First-principles data

Sc3GaSi [Pm-3m] was studied in DFT (PBE) (remark: without LO-TO splitting), where its highest optical phonon frequency at Γ equals 470 1/cm.
Within DFT (PBEsol), LuInGa2O6 [P-3m1] (lattice parameters set to ScInGa2O6 values) (remark: without LO-TO splitting) is found to have a highest optical phonon frequency at Γ of 698 1/cm.
In experiments on PtO2 (P-3m1), the highest zone-centre phonon is 560 cm⁻¹ (α, Eg, highest of Raman-active modes only, Raman scattering). alpha-PtO2 [P-3m1] was studied in PET-MAD-S 1.6+D3(BJ) (machine-learned potential) (remark: without LO-TO splitting), where its highest optical phonon frequency at Γ equals 566 1/cm.
ordered Cd0.5Hg0.5Te [P3m1] (+2% isotropic strain within the (0001) plane) was studied in DFT (PBEsol) (remark: without LO-TO splitting), where its highest optical phonon frequency at Γ equals 140 1/cm.